Simulation summary

We ran r²SCAN on LaMgPdZn₂ (space group Imm2) and found that its C11 is 81.8 GPa, its C12 is 64.3 GPa, its C13 is 64.1 GPa, its C22 is 83.3 GPa, its C23 is 54.6 GPa and its C33 is 95.3 GPa.